We ran r2SCAN on the (C$_{\mathrm{O}}$ + H$_{\mathrm{i}}$) complex in baddeleyite-type hafnia (oxygen site having 3 hafnium neighbours, mean distance 2.08 Å, excess of spin-up over spin-down worth 0 μB at charge +1 and 1 μB at charge 0) (remark: it has rearranged away from the named sites; a lower electronic state was found; one charge is never the lowest (negative U); such energies were too low in their lab check) and found that its E$_{abs}$ for electron photoemission to the conduction band from q = 0 (vertical) is 4.38 eV. We ran HISS on Ru$_{\mathrm{Zr}}$ in monoclinic zirconium dioxide (overall spin moment 0 μB when the defect charge is -2, 1 μB when it is -3) (remark: a lower electronic state was found; one charge is never the lowest (negative U); such values missed their lab check) and found that its E$_{abs}$ for electron photoemission to the conduction band from q = -3 (vertical) is 2.89 eV. When the (v$_{\mathrm{O}}$ + v$_{\mathrm{Zn}}$) complex in IGZO [P2/m] (ordered cation arrangement, at the O site with 2 Ga and 2 Zn nearest neighbours, mean distance 1.99 Å, net magnetization 0 μB in charge state +2 and 1 μB in charge state +1, metastable structure in charge state +1) is calculated with r2SCAN (remark: one charge is never the lowest (negative U); one charge would lose its carrier to a band; such energies were too low in their lab check), the E$_{abs}$ for electron photoemission to the conduction band from q = +1 (vertical) is 1.09 eV and the photon energy of vertical emission on hole capture at charge +1, if radiative is 0.70 eV. We ran DD-r2SCAN on the (S$_{\mathrm{O}}$ + v$_{\mathrm{O}}$) complex in α-quartz silica [P3$_2$21] (total magnetic moment 1 μB for q = -1 and 0 μB for q = -2, metastable configuration at q = -1) (remark: the same atoms are lower as another defect; it has rearranged away from the named sites; such values missed their lab check) and found that its E$_{abs}$ for electron photoemission to the conduction band from q = -2 (vertical) is 4.96 eV and its photon energy of vertical emission on hole capture at charge -2, if radiative is 5.62 eV.